Calculated properties

[r2SCAN meta-GGA] V_O near the a-SiO2/β-Ga2O3(-201) interface, 5.1 Å into the amorphous SiO2 from interface 1, total charge 0, reaction: Si-Si + H2O → Si-OH + H-Si (remark: one path at one site in one model; an end point may not be fully relaxed; not checked against measurements): relative energy of the initial state (zero: separated neutral site and H2O gas molecule) = 0.18 eV, saddle-point energy relative to the neutral site and H2O at infinite separation = 1.42 eV